Calculated properties

Q: What does RPBE give for Si_3≡Si• near SiO$_{2}$ on Si$_{0.75}$Ge$_{0.25}$(001) strained to the Si lattice (0.8 Å into the Si0.75Ge0.25 from interface 2, total charge 0, reaction: Si• + NH3 → Si-NH2 + H) (remark: one path at one site in one model; the bonds that change differ from those named; the released atom ends up bonded, not free; the products have a lower arrangement; not checked against measurements)?
A: The final-state energy relative to the isolated neutral dangling bond and gas-phase NH$_{3}$ is 1.20 eV.

Task: estimate the rev-vdW-DF2//r2SCAN+rVV10 result for the reaction Cu* + SiCl4(g) → [1 Si in Cu's place, with 2 Cl adsorbed]* + CuCl2(g) at a top Cu atom (originally bonded to 3 O) on adsorbate-free CuO(111) (cell area 1.39 nm²) (remark: not checked against measurements; another spin state is close in energy; electrons also move or pair; its electronic state is in doubt; r2SCAN+rVV10 distorts this crystal's cell).
Answer: ΔE of the conversion reaction -1.66 eV

Task: estimate the ωB97X-D3(BJ) result for the transition state of the gas-phase ligand exchange SiHCl3 + BH3 → SiH2Cl2 + BH2Cl (singlet path).
Answer: d(Si–Cl) of the breaking bond 2.26 angstrom, bond order (Mayer) of the Si–Cl bond undergoing cleavage 0.70, d(B–H) of the breaking bond 1.25 angstrom, bond order (Mayer) of the B–H bond undergoing cleavage 0.64, forming Si–H bond length 1.85 angstrom and Mayer bond order of the incipient Si···H bond 0.31

Q: What does DFT-r2SCAN give for an O atom (bonded to 1 In, 1 Ga and 1 Zn; 3.90 Å from the defect) at an O vacancy holding one H (charge -1; as H on metal; the missing O was bonded to 2 In, 1 Ga and 1 Zn; nearest metals Ga at 1.7 Å, Zn at 2.6 Å, In at 2.6 Å, In at 3.0 Å and Zn at 3.4 Å) in low-density amorphous InGaZnO$_{4}$ (4.75 g/cm³) (remark: such values missed their lab check; a learned potential made the glass; it may ionize in a larger cell; metals trap two of the electrons, and in HSE06 such forms are almost never as stable as charge +1; includes a lasting rearrangement of the glass; the sign means little, as η is near 1)?
A: The ¹⁷O NMR quadrupolar coupling parameter C_Q is 3.80 MHz and the asymmetry parameter of the nuclear quadrupole interaction is 0.96.

Task: estimate the HISS + transition-state theory with a kT/h prefactor result for oxygen vacancy near the a-HfO$_{2}$/a-Al$_{2}$O$_{3}$ interface (0.1 Å into the amorphous Al2O3 from interface 1, total charge +2, reaction: H in the O vacancy + H on a nearby anion → the vacancy + H2) (remark: one path at one site in one model; not checked against measurements).
Answer: log₁₀ of the forward reaction rate (s⁻¹) including zero-point energy at 125 °C 8.1, log₁₀ of the forward reaction rate (s⁻¹) including zero-point energy at 400 °C 10.3, log10(k$_{rev}$/s⁻¹) with zero-point energy correction at 125 °C -4.9 and log10(k$_{rev}$/s⁻¹) with zero-point energy correction at 400 °C 2.6

Q: What does HSE06 on r2SCAN geometries give for a Ga atom (bonded to 5 O; 3.89 Å from the defect) at interstitial H (charge -1; as a hydroxyl; nearest metals Ga at 2.4 Å, Ga at 2.4 Å, Ga at 2.8 Å, Ga at 3.0 Å and Ga at 3.3 Å) in Ga$_{2}$O$_{3}$ with an amorphous structure (remark: such values missed their lab check; a learned potential made the glass; metals trap two of the electrons, and in HSE06 such forms are almost never as stable as charge +1; includes a lasting rearrangement of the glass)?
A: The ⁷¹Ga NMR quadrupolar coupling parameter C_Q is -7.3 MHz.

Q: What does HISS + transition-state theory with a kT/h prefactor give for a C dangling bond (backed by three C, a C on a Si site of the top layer) near the interface of SiO2 on the polar faces of 4H-SiC (model 4) (0.9 Å into the 4H-SiC from interface 1, the Si face, (0001), of 4H-SiC against SiO2, total charge 0, reaction: C• + HCl → C-Cl + H) (remark: one path at one site in one model; not checked against measurements)?
A: The log₁₀ of the forward reaction rate (s⁻¹) including zero-point energy at 125 °C is -4.0, the log₁₀ of the forward reaction rate (s⁻¹) including zero-point energy at 400 °C is 3.1, the log10(k$_{rev}$/s⁻¹) with zero-point energy correction at 125 °C is 8.8 and the log10(k$_{rev}$/s⁻¹) with zero-point energy correction at 400 °C is 10.7.

Q: What does DFT-r2SCAN give for As on Si's site next to C on Si's site in alpha-quartz SiO2 in P3221 (charge +1, C1 symmetry, local vibrational mode: the 2nd highest of 2) (remark: its lab check passed, but had no case like this)?
A: The harmonic wavenumber is 1488 cm^-1 and the harmonic frequency with ¹³C substituted for ¹²C at the defect C atom is 1450 cm^-1.

Task: estimate the ωB97M(2)//PBE0-D3(BJ) result for the gas-phase reaction Ge(OEt)2 → GeH(OEt) + MeCHO (remark: not checked against measurements).
Answer: reaction enthalpy ΔH$_{r}$ at T = 298 K 172.3 kJ/mol

Q: What does binary-encounter-Bethe (BEB) theory on Hartree-Fock orbitals with an ωB97M-V threshold give for gaseous Sn(OtBu)2 (name: bis(tert-butoxo)tin) (remark: not checked against measurements)?
A: The total electron-impact ionization cross section at 10 eV is 0.219 Å², the total electron-impact ionization cross section at 12 eV is 0.773 Å², the total electron-impact ionization cross section at 15 eV is 2.86 Å², the total electron-impact ionization cross section at 20 eV is 8.79 Å², the total electron-impact ionization cross section at 30 eV is 17.8 Å² and the total electron-impact ionization cross section at 50 eV is 25.6 Å².

Task: estimate the harmonic transition-state theory on optB88-vdW//rev-vdW-DF2 result for the surface reaction CH$_{3}$C(O)CC(CH$_{3}$)O_ads → CH$_{3}$C(O)CC(CH$_{2}$)O_ads + H_ads on single-crystal Ir(211) (remark: the same calculation in rev-vdW-DF2 missed its lab check on barriers; the barrier may be too low, as DFT didn't follow the whole path).
Answer: lg(k$_{fwd}$/s⁻¹) at 200 °C 4.2, lg(k$_{fwd}$/s⁻¹) at 300 °C 5.6, lg(k$_{fwd}$/s⁻¹) at 400 °C 6.6 and common logarithm of the rate constant of the back reaction in s⁻¹ per site, at 300 °C and unit coverages 4.9

Task: estimate the RPBE result for regular Si-Si bond near the Si$_{4}$O$_{5}$N$_{2}$/Si(001) interface (0.1 Å into the amorphous Si4O5N2 from interface 2, total charge 0, reaction: Si-Si + HF → Si-F + H-Si) (remark: one path at one site in one model; the reactants have a lower arrangement; not checked against measurements).
Answer: E$_{TS}$ − E$_{IS}$ 1.33 eV and energy change of the reaction (products minus reactants) 0.58 eV

Q: What does r2SCAN+rVV10 give for a freestanding (001)-oriented monoclinic HfO$_{2}$ (P21/c) thin film with a thickness of 4 cation layers (exchange of one O for 2 F on both faces, 2 per face per 26 Å² cell) (remark: not checked against measurements)?
A: The surface stress component parallel to the 5.09 Å lattice vector (positive = tensile) is -1.03 N/m, the surface stress f$_{⊥}$ (perpendicular to the 5.09 Å cell edge, positive for tension) is -0.03 N/m and the surface shear stress magnitude along the 5.09 Å cell vector is 1.34 N/m.

Q: What does binary-encounter-Bethe (BEB) theory on Hartree-Fock orbitals with an ωB97M-V threshold give for gaseous SnH2(NMe2)2 (name: bis(dimethylamido)dihydridotin) (remark: not checked against measurements)?
A: The rate coefficient for ionization by electron impact (Maxwell–Boltzmann distribution, k_BT_e = 2 eV) is 7e-16 m³/s, the rate coefficient for ionization by electron impact (Maxwell–Boltzmann distribution, k_BT_e = 3 eV) is 4.7e-15 m³/s, the rate coefficient for ionization by electron impact (Maxwell–Boltzmann distribution, k_BT_e = 5 eV) is 2.8e-14 m³/s and the rate coefficient for ionization by electron impact (Maxwell–Boltzmann distribution, k_BT_e = 10 eV) is 1.4e-13 m³/s.

Q: What does PBEsol on r2SCAN geometries give for substitutional Ag on the Hf site in amorphous Hf$_{41}$Si$_{11}$N$_{48}$ (mean value over the sites sampled) (remark: not checked against measurements; a learned potential made the glass; some hops differ from the host atom's; sites were chosen for an easy hop of the host's atom)?
A: The binding energy of the solute–V_Hf pair at neighbouring sites (positive = bound) is -0.36 eV.

Q: What does B3LYP-D4/C-PCM give for the aqueous cleavage of the B-O bond of [B(OH)F2-OSiH3]⁻ (a cluster model of borosilicate glass) by H3PO4 (3 additional explicit water molecules, 1 M etchant, dissociative pathway) (remark: this method missed its lab check; rough, as its top isn't a saddle)?
A: The ΔG at 25 °C from the lower to the upper of the two points defining the ωB97M-V barrier is 50.5 kJ/mol.